c-indium(III) oxide, arsenic substituting for oxygen (AsO), total magnetization (μB): 0 for q = +5, 1 for q = +4, metastable minimum for q = +5 by HISS (remark: it has rearranged away from the named sites; one charge is never the lowest (negative U); an unsure charge correction; such values missed their lab check) → E_rel (q = +5, from the q = +4 geometry) 1.93 eV
zinc-blende Si₀.₅Ge₀.₅, boron-vacancy pair (BSi–VSi), ordered alloy, total magnetic moment 2 μB for q = -1 and 1 μB for q = -2 by HISS (remark: the spin is unsure; the pair isn't bound at some charges; such values missed their lab check) → E_rel (q = -1, from the q = -2 geometry) 0.19 eV, Huang–Rhys S of the final charge state -1 after a vertical transition at the geometry of charge state -2 15, effective vibrational quantum ħΩ at charge -1 along the generalized coordinate Q between charge states -1 and -2 13 meV, E_rel (q = -2, from the q = -1 geometry) 0.08 eV, Huang–Rhys S of the final charge state -2 after a vertical transition at the geometry of charge state -1 6.4, effective vibrational quantum ħΩ at charge -2 along the generalized coordinate Q between charge states -1 and -2 13 meV
beta-silicon nitride, technetium substituting for silicon (TcSi), total spin moment of 0 μB in the -1 charge state and 1 μB in the -2 charge state by HSE (remark: such values missed their lab check) → E_rel (q = -1, from the q = -2 geometry) 0.92 eV, Huang–Rhys S of the final charge state -1 after a vertical transition at the geometry of charge state -2 23, effective vibrational quantum ħΩ at charge -1 along the generalized coordinate Q between charge states -1 and -2 34 meV, E_rel (q = -2, from the q = -1 geometry) 0.77 eV, Huang–Rhys S of the final charge state -2 after a vertical transition at the geometry of charge state -1 20, effective vibrational quantum ħΩ at charge -2 along the generalized coordinate Q between charge states -1 and -2 31 meV
rutile GeO2 (P42/mnm), Y on Ge's site, net spin 2 μB at charge +1 and 1 μB at charge 0 by DD-r2SCAN (remark: from an extrapolated curve; such values missed their lab check) → E_rel (q = +1, from the q = 0 geometry) 1.25 eV, Huang–Rhys S of the final charge state +1 after a vertical transition at the geometry of charge state 0 30
rutile stannic oxide (P4₂/mnm, #136), manganese substituting for tin (MnSn), total spin moment of 4 μB in the +1 charge state and 3 μB in the 0 charge state by HSE (remark: from an extrapolated curve; such values missed their lab check) → E_rel (q = +1, from the q = 0 geometry) 0.94 eV, Huang–Rhys S of the final charge state +1 after a vertical transition at the geometry of charge state 0 27
baddeleyite-type hafnia, silicon-tungsten pair (SiHf–WHf), total magnetization (μB): 2 for q = 0, 1 for q = -1, metastable minimum for q = -1 by r²SCAN (remark: such values missed their lab check) → E_rel (q = 0, from the q = -1 geometry) 1.01 eV, Huang–Rhys S of the final charge state 0 after a vertical transition at the geometry of charge state -1 39, effective vibrational quantum ħΩ at charge 0 along the generalized coordinate Q between charge states 0 and -1 21 meV, effective vibrational quantum ħΩ at charge -1 along the generalized coordinate Q between charge states 0 and -1 18 meV
rutile titania, iridium substituting for titanium (IrTi), total spin moment of 2 μB in the +1 charge state and 1 μB in the 0 charge state by DD-r2SCAN (remark: depends on the cell's size; such values missed their lab check) → E_rel (q = +1, from the q = 0 geometry) 0.71 eV, Huang–Rhys S of the final charge state +1 after a vertical transition at the geometry of charge state 0 18, effective vibrational quantum ħΩ at charge +1 along the generalized coordinate Q between charge states +1 and 0 29 meV, E_rel (q = 0, from the q = +1 geometry) 0.68 eV, Huang–Rhys S of the final charge state 0 after a vertical transition at the geometry of charge state +1 18, effective vibrational quantum ħΩ at charge 0 along the generalized coordinate Q between charge states +1 and 0 29 meV
diamond (carbon), oxygen-vacancy pair (OC–VC), total spin moment of 0 μB in the +2 charge state and 1 μB in the +1 charge state by r²SCAN (remark: may be a broken-symmetry spin state; one charge would lose its carrier to a band; such values missed their lab check) → E_rel (q = +2, from the q = +1 geometry) 0.11 eV, Huang–Rhys S of the final charge state +2 after a vertical transition at the geometry of charge state +1 1.3, effective vibrational quantum ħΩ at charge +2 along the generalized coordinate Q between charge states +2 and +1 85 meV, E_rel (q = +1, from the q = +2 geometry) 0.11 eV, Huang–Rhys S of the final charge state +1 after a vertical transition at the geometry of charge state +2 1.3, effective vibrational quantum ħΩ at charge +1 along the generalized coordinate Q between charge states +2 and +1 88 meV
2H-aluminum nitride, chlorine substituting for nitrogen (ClN), total spin moment of 0 μB in the +2 charge state and 1 μB in the +1 charge state by HSE (remark: such values missed their lab check) → E_rel (q = +2, from the q = +1 geometry) 1.37 eV, Huang–Rhys S of the final charge state +2 after a vertical transition at the geometry of charge state +1 24, effective vibrational quantum ħΩ at charge +2 along the generalized coordinate Q between charge states +2 and +1 52 meV, effective vibrational quantum ħΩ at charge +1 along the generalized coordinate Q between charge states +2 and +1 55 meV, full width at half maximum of the emission band at 0 K for hole capture at charge +1 0.68 eV
monoclinic gallium(III) oxide, potassium substituting for gallium (KGa), 6-fold O-coordinated Ga site, mean distance 2.00 Å, total magnetic moment 0 μB for q = 0 and 1 μB for q = -1 by HSE (remark: a lower electronic state was found; one charge is never the lowest (negative U); from an extrapolated curve; such values missed their lab check) → E_rel (q = -1, from the q = 0 geometry) 4.26 eV, Huang–Rhys S of the final charge state -1 after a vertical transition at the geometry of charge state 0 120
alpha-aluminum oxide (R3̄c, #167), molybdenum substituting for aluminum (MoAl), total spin moment of 2 μB in the +1 charge state and 3 μB in the 0 charge state by DD-r2SCAN (remark: such values missed their lab check) → E_rel (q = +1, from the q = 0 geometry) 1.15 eV, Huang–Rhys S of the final charge state +1 after a vertical transition at the geometry of charge state 0 12, effective vibrational quantum ħΩ at charge +1 along the generalized coordinate Q between charge states +1 and 0 88 meV, E_rel (q = 0, from the q = +1 geometry) 1.18 eV, Huang–Rhys S of the final charge state 0 after a vertical transition at the geometry of charge state +1 13, effective vibrational quantum ħΩ at charge 0 along the generalized coordinate Q between charge states +1 and 0 87 meV
diamond cubic silicon (Fd3̄m, #227), germanium-platinum pair (GeSi–PtSi), total spin moment of 1 μB in the +1 charge state and 0 μB in the 0 charge state by r²SCAN (remark: the spin is unsure; the pair isn't bound at some charges; such values missed their lab check) → E_rel (q = +1, from the q = 0 geometry) 0.12 eV, Huang–Rhys S of the final charge state +1 after a vertical transition at the geometry of charge state 0 12, effective vibrational quantum ħΩ at charge +1 along the generalized coordinate Q between charge states +1 and 0 10 meV, E_rel (q = 0, from the q = +1 geometry) 0.14 eV, Huang–Rhys S of the final charge state 0 after a vertical transition at the geometry of charge state +1 8.7, effective vibrational quantum ħΩ at charge 0 along the generalized coordinate Q between charge states +1 and 0 16 meV
α-quartz SiO2 (P3221), Zr on Si's site next to a vacancy of Si, net spin 0 μB at charge -2 and 1 μB at charge -3, in a metastable form at charge -2 by HISS (remark: it has rearranged away from the named sites; the same atoms are lower as another defect; a lower electronic state was found; one charge is never the lowest (negative U); an unsure charge correction; such values missed their lab check) → E_rel (q = -2, from the q = -3 geometry) 3.70 eV, E_rel (q = -3, from the q = -2 geometry) 4.92 eV
cubic Y2O3 (Ia-3), vacancy of Y, on the Y site with 6 O neighbours at a mean 2.28 Å, net spin 1 μB at charge -2 and 0 μB at charge -3 by HSE (remark: one charge is never the lowest (negative U); such values missed their lab check) → E_rel (q = -2, from the q = -3 geometry) 0.96 eV, Huang–Rhys S of the final charge state -2 after a vertical transition at the geometry of charge state -3 25, effective vibrational quantum ħΩ at charge -2 along the generalized coordinate Q between charge states -2 and -3 33 meV, E_rel (q = -3, from the q = -2 geometry) 1.34 eV, Huang–Rhys S of the final charge state -3 after a vertical transition at the geometry of charge state -2 32, effective vibrational quantum ħΩ at charge -3 along the generalized coordinate Q between charge states -2 and -3 37 meV
ordered Hf₀.₅Zr₀.₅O₂ (Pc, #7), hafnium vacancy (VHf), total spin moment of 0 μB in the 0 charge state and 1 μB in the -1 charge state by HISS (remark: the same atoms are lower as another defect; a lower electronic state was found; such values missed their lab check) → E_rel (q = 0, from the q = -1 geometry) 3.05 eV, E_rel (q = -1, from the q = 0 geometry) 4.38 eV
monoclinic zirconium dioxide, chlorine substituting for oxygen (ClO), O site with Zr coordination number 3 and average bond distance 2.09 Å, supercell moment 0 μB for charge +3, 1 μB for charge +2, metastable atomic arrangement for charge +2 by HSE (remark: it has rearranged away from the named sites; the same atoms are lower as another defect; one charge is never the lowest (negative U); from an extrapolated curve; such values missed their lab check) → E_rel (q = +3, from the q = +2 geometry) 2.67 eV